DFT results

DFT (r2SCAN) gives intragranular diffusion of Ta in bulk Ru (remark: this method missed its lab check) an energy barrier for migration of the pair formed by Ta on a Ru site and a Ru vacancy of 2.37 eV.